Simulation summary

At the r2SCAN level, Au_{i} in ZnInGaO4 (indium gallium zinc oxide) in R3m, #160 shows a Bader charge of the Au atom (defect charge +1) of 0.35 e.
According to ωB97M-V//ωB97X-D3(BJ), the gas-phase dissociative electron attachment e⁻ + GeH(NMe2) → GeH + NMe2⁻ (remark: not checked against measurements) has a thermochemical threshold energy at 0 K of 2.80 eV.